At the PBEsol on HSE06 geometries level, F on O's site next to F on O's site in rutile TiO2 [P42/mnm] (charge +1, spin 1/2, about C1 symmetry, nucleus: Ti with 6 O at 2.01 to 2.04 Å, with the most spin) (remark: hardly checked against measurements for such a metal; this charge is never the stable one; much of the isotropic part may be the PAW potential's error; the orbital term is left out, and may be large) shows a ⁴⁷Ti Fermi contact term a_iso of 12.0 MHz.